First-principles data

TiGeO₄ (No. 14) was studied in r2SCAN+rVV10, where its theoretical direct gap E_g,dir equals 1.940 eV.
Within DFT-PBEsol, a (100) slab of Zr₅NbC₅ (No. 12) (9.8 Å thick) is found to have a work function φ of 3.4 eV.
MnNiSe₃ (No. 148) was studied in DFT-PBEsol (remark: not the ground state), where its atomic volume equals 17 A^3/atom.
A neutral Hf-on-Ti antisite (next to 1 Hf, 6 In and 5 Ti) in Hf2Ti4In3 (C2/m) (27-atom cell) was studied in DFT-HSE06, where its mean density of states in a window of roughly ±0.4 eV centred on E_F equals 0.543 states/eV per atom.
Within DFT-HSE06, Ni_Co (next to 6 Fe and 2 Mn) in MnFe₅Co₆ (No. 12) (substitution level 1/12) (remark: doubtful: it includes the strain energy of another functional's geometry) is found to have an energy of substitution of 0.1 eV.
Within DFT-PBEsol, MnRh2Al (Fm-3m) is found to have a mean density of states in a window of roughly ±0.2 eV centred on E_F of 0.579 states/eV per atom, an avg. Fermi velocity v_F of 2.020 10⁵ m/s, a spin polarisation of the electronic states near the Fermi level of 87.99 % and a largest on-site spin moment of 3.379 μB.
Nb3Mo (Fm-3m) was studied in DFT-PBEsol, where its mean density of states in a window of roughly ±0.4 eV centred on E_F equals 1.069 states/eV per atom.
The (010) surface of Sc6ZnSe5 (C2/m) (5.7 Å film) was studied in DFT-r2SCAN, where its theoretical bandgap equals 0.0 eV.
Within r2SCAN+rVV10, a (010) slab of GeSi₅ (No. 11) (H-passivated thin film, t = 3.9 Å) is found to have a surface formation energy with respect to the bulk and H₂ molecules of 0.252 J m⁻².
Neutral Cu_Ag (site 3 of 3) in Ag₆Cu (No. 139) (35-atom supercell, Cu-rich conditions) was studied in DFT-r2SCAN, where its formation energy E_f equals 0.3 eV.
The (100) surface of Y3Pt2Ni (P21/m) (10.9 Å film) was studied in DFT-r2SCAN, where its mean density of states in a window of roughly ±0.2 eV centred on E_F equals 0.685 states/eV per atom.
Within DFT-r2SCAN, Au_Cu in 2H-YCuO₂ (substitution level 1/8) is found to have a theoretical max. energy gap near E_F of 2.852 eV and a theoretical energy gap between occupied and unoccupied states of 2.852 eV. As measured, undoped YCuO2 (phase not stated) has an optical gap of 3.5 eV.
A (101) slab of Hf₄NiSi (No. 124) (8.0 Å thick) was studied in DFT-r2SCAN, where its mean density of states in a window of roughly ±0.2 eV centred on E_F equals 0.886 states/eV per atom.
Within rVV10, La₂PbI₂ (No. 166) is found to have a ΔH_f of -1.3 eV per atom.
A (11-20) slab of Zr₄C₂SbS (No. 187) (5.1 Å thick) was studied in DFT-PBEsol, where its mean density of states in a window of roughly ±0.2 eV centred on E_F equals 0.497 states/eV per atom.
Within DFT-HSE06, neutral V_O (site 1 of 2) in Ba₂AgB₂O₆ (No. 12) (vs. pure elements, 66 atoms/cell) (remark: doubtful: it includes the strain energy of another functional's geometry) is found to have a formation energy E_f of 2.0 eV.
A (010) slab of Tl₂Se₃ (No. 15) (12.6 Å thick) was studied in DFT-r2SCAN, where its valence band maximum below the vacuum level equals 4.7 eV.
Within optPBE-vdW, a (010) slab of YPdGe₂ (No. 11) (8.5 Å thick) is found to have a work function φ of 4.1 eV.
Within DFT-PBEsol, neutral Vac_Ti (site 2 of 3) in ZrTi₆VN₄ (No. 38) (vs. pure elements, 24 atoms/cell) is found to have a formation energy E_f of 4.0 eV.
A thin film exposing the (001) face of FeCoNi (roughly 11 angstroms thick, using the ordered phase's crystallographic axes, outermost iron atoms replaced by manganese) was studied in HISS, where its magnetization M equals 2.1 Bohr magnetons per atom.
Within DFT-PBEsol, MoRuGe₂ (No. 4) is found to have a mean density of states in a window of roughly ±0.4 eV centred on E_F of 0.666 states/eV per atom and an alloy formation enthalpy from the P213 parent compounds RuGe and MoGe of 16.72 meV atom⁻¹.
Within PBE0, Se_O (site 1 of 2) in CrO₂F₂ (No. 14) (substitution level 1/16) (remark: doubtful: a label or description may not fit the structure that was computed) is found to have a theoretical max. energy gap near E_F of 2.725 eV and a theoretical energy gap between occupied and unoccupied states of 2.725 eV.
Ni substituting for Cu (next to 4 Cr and 8 Pt) in CrPt4Cu3 (C2/m) (1 in 12) was studied in DFT-HSE06 (remark: doubtful: the average over energy may be far from the value at the Fermi level itself, and can even change the other way), where its spin polarisation of the electronic states near the Fermi level equals 8.40 %.
AuCu2In (I-4m2) was studied in DFT-PBEsol, where its mean density of states in a window of roughly ±0.4 eV centred on E_F equals 0.292 states/eV per atom.
Within DFT-HSE06, Ba2CuAsO (P21/m) is found to have an atomic volume of 25 A^3/atom.
La₂Cu₇AgSi₄ (No. 8) was studied in PET-OMAD-S (machine-learned potential), where its atomic volume equals 15 A^3/atom.
A (11-20) slab of Mo₂CSi (No. 187) (7.4 Å thick) was studied in r2SCAN+SOC, where its γ_surf equals 2.5 J m⁻².
Within SevenNet-0 (machine-learned potential), LaIrSbO (No. 129) is found to have a ΔH_f of -1.8 eV per atom.
Within PET-OMAD-S (machine-learned potential), the (110) surface of Ba3Au (Cmcm) (12.6 Å film) is found to have a γ_surf of 0.4 J m⁻².
Neutral V_Li (site 3 of 3) in Li₃CuCl₄ (No. 160) (32-atom host supercell) was studied in r2SCAN+rVV10, where its net spin magnetic moment per cell equals 1 μB and its largest on-site spin moment equals 0.209 μB.
Within rVV10, a two-dimensional (2D) nanosheet of NbSe₂Br₂ (No. 12) (2 monolayers) is found to have an electron affinity χ of 4.4 eV.
CaZnIn₄ (No. 63) was studied in MACE-MPA-0 (machine-learned potential), where its min. optical phonon freq. at Γ (imag. as negative) equals 30.70 cm⁻¹.